DFT results

formula  symmetry  system  functional  result
ordered Zr0.25Ti0.75N  Pm-3m  -  r2SCAN  minimum over directions of the phonon-limited resistivity ρ at 300 K (r2SCAN, with SOC correction if any) 22.44 μΩ-cm; phonon-limited resistivity–density product at 300 K 132.3 μΩ cm g/cm³
hexagonal vanadium diboride  -  spin-orbit: if heavy  r2SCAN  minimum over directions of the phonon-limited resistivity ρ at 300 K (r2SCAN, with SOC correction if any) 6.42 μΩ-cm; ρ_max/ρ_min over directions (r2SCAN, SOC-corrected where applicable) 1.43; ρph(77 K) from Ziman's formula (r2SCAN, with any SOC correction) 0.31 μΩ-cm; temperature coefficient of resistivity (TCR) due to electron-phonon scattering at 300 K 0.494 % per K; electron transport relaxation time τtr at 300 K (Drude model, r2SCAN, incl. any SOC correction) 16.0 fs; Drude plasma energy at the r2SCAN level, with any correction for the spin-orbit interaction 6.16 eV
CoGe2  Cmce  -  r2SCAN  minimum over directions of the phonon-limited resistivity ρ at 300 K (r2SCAN, with SOC correction if any) 12.64 μΩ-cm
calcium indium nitride Ca3InN  Pm-3m  -  r2SCAN  minimum over directions of the phonon-limited resistivity ρ at 300 K (r2SCAN, with SOC correction if any) 27.43 μΩ-cm
ZrNbCu intermetallic  P4/nmm  -  r2SCAN  minimum over directions of the phonon-limited resistivity ρ at 300 K (r2SCAN, with SOC correction if any) 23.84 μΩ-cm
Y2InGa2 intermetallic  P4/mbm  spin-orbit: if heavy  r2SCAN  minimum over directions of the phonon-limited resistivity ρ at 300 K (r2SCAN, with SOC correction if any) 48.44 μΩ-cm; ρ_max/ρ_min over directions (r2SCAN, SOC-corrected where applicable) 1.02; ρph(77 K) from Ziman's formula (r2SCAN, with any SOC correction) 8.07 μΩ-cm; temperature coefficient of the phonon-limited resistivity at 300 K (r2SCAN, with any spin-orbit correction) 0.357 % per K; electron transport relaxation time τtr at 300 K (Drude model, r2SCAN, incl. any SOC correction) 8.4 fs; Drude plasma frequency calculated with r2SCAN 3.46 eV
Sc4PdZn3  P4/mmm  -  r2SCAN  minimum over directions of the phonon-limited resistivity ρ at 300 K (r2SCAN, with SOC correction if any) 22.84 μΩ-cm
SrCoSi  P4/nmm  -  r2SCAN  minimum over directions of the phonon-limited resistivity ρ at 300 K (r2SCAN, with SOC correction if any) 14.83 μΩ-cm
scandium oxide Sc2O  Fd-3m  spin-orbit: if heavy  r2SCAN  minimum over directions of the phonon-limited resistivity ρ at 300 K (r2SCAN, with SOC correction if any) 79.91 μΩ-cm; ρ_max/ρ_min over directions (r2SCAN, SOC-corrected where applicable) 1.00; ρph(77 K) from Ziman's formula (r2SCAN, with any SOC correction) 7.65 μΩ-cm; temperature coefficient of the phonon-limited resistivity at 300 K (r2SCAN, with any spin-orbit correction) 0.400 % per K; electron transport relaxation time τtr at 300 K (Drude model, r2SCAN, incl. any SOC correction) 12.6 fs; Drude plasma energy at the r2SCAN level, with any correction for the spin-orbit interaction 2.20 eV
Ti3Nb2Mo intermetallic  P2_1/m  -  r2SCAN  minimum over directions of the phonon-limited resistivity ρ at 300 K (r2SCAN, with SOC correction if any) 52.66 μΩ-cm
Y2Ni2In intermetallic  P4/mbm  -  r2SCAN  minimum over directions of the phonon-limited resistivity ρ at 300 K (r2SCAN, with SOC correction if any) 25.94 μΩ-cm
La3As2Se  Immm  -  r2SCAN  minimum over directions of the phonon-limited resistivity ρ at 300 K (r2SCAN, with SOC correction if any) 21.31 μΩ-cm
Nd2Ni2Rh intermetallic  Cmce  -  r2SCAN  minimum over directions of the phonon-limited resistivity ρ at 300 K (r2SCAN, with SOC correction if any) 35.63 μΩ-cm
Sc4As3Se  Cmmm  -  r2SCAN  minimum over directions of the phonon-limited resistivity ρ at 300 K (r2SCAN, with SOC correction if any) 16.33 μΩ-cm
strontium palladium germanide SrPd5Ge2  Immm  -  r2SCAN  minimum over directions of the phonon-limited resistivity ρ at 300 K (r2SCAN, with SOC correction if any) 12.52 μΩ-cm
Zr3NbC  C2/m  -  r2SCAN  minimum over directions of the phonon-limited resistivity ρ at 300 K (r2SCAN, with SOC correction if any) 76.65 μΩ-cm